Calculations on a neutral Ni vacancy (next to 1 Ni and 11 Pt) in Pt<sub>13</sub>Ni<sub>3</sub> (Amm2) (32-atom supercell, Ni-rich conditions) with HSE (remark: doubtful: it includes the strain energy of another functional's geometry) yield an E<sub>f</sub> of 1.4 eV. Calculations on a Zn atom occupying a Cu lattice site in SrLaCuTe<sub>3</sub> (Cmcm) (1/6 substitution) with HSE yield a computed largest spacing between adjacent energy levels near the Fermi level of 1.348 eV and a computed energy gap between occupied and unoccupied states of 0.000 eV. Calculations on Sr substituting for Ba in Ba2LaRuO6 (P-1) (1 in 6) with OFR2 (remark: not the ground state) yield a net spin magnetic moment per cell of 9 Bohr magnetons and a maximum local spin moment of 1.982 Bohr magnetons. With r²SCAN, we obtain for the (10-10) surface of MnCuGa (P63/mmc) (10.6 Å film) a nearest-neighbor distance averaged over all atoms of 2.501 Å, a separation of the film's two opposite outermost atomic planes of 9.702 Å and a shortest interatomic distance of 2.380 Å. Calculations on NiSn<sub>4</sub> (P4/nbm) with N12 (remark: doubtful: it includes the strain energy of another functional's geometry) yield a formation energy of -0.3 eV per atom. With HSE, we obtain for a (11-20)-cut slab of CuO<sub>2</sub>Br (~9 Å thick, indexed on the ordered crystal's axes) a computed band gap of 0.0 eV. With GGA-PBEsol, we obtain for PdCuAl<sub>2</sub>(110) (Fm-3m) (10.6 Å thin film) an electron work function of 4.7 eV. Calculations on a La atom occupying a vanadium lattice site (site 3 of 3) in V<sub>5</sub>S<sub>8</sub> (pentavanadium octasulfide) (C2/m) (1/10 substitution) with GGA-PBEsol (remark: doubtful: it relaxed to a cell whose proportions differ from the given one's by over 8%) yield a ΔE<sub>sub</sub> of 0.0 eV. Calculations on the (001) surface of NbRh8 (I4/mmm) (3.8 Å film) with r²SCAN yield an E<sub>surf</sub> of 2.7 J/m2. Calculations on a neutral Sn self-interstitial in Cd<sub>4</sub>Sn<sub>5</sub>GeO<sub>16</sub> (P-1) (supercell size: 26 atoms) with DD-RSH-CAM+SOC yield a computed largest spacing between adjacent energy levels near the Fermi level of 2.250 eV and a computed energy gap between occupied and unoccupied states of 2.250 eV. With r²SCAN, we obtain for BaRhPt<sub>2</sub>Ga<sub>4</sub>(10-10) (R-3m) (6.1 Å thin film) an electron work function of 3.8 eV. Calculations on the (100) surface of La4CoCl5 (C2/m) (16.0 Å film) with LDA yield an EA of 2.8 eV.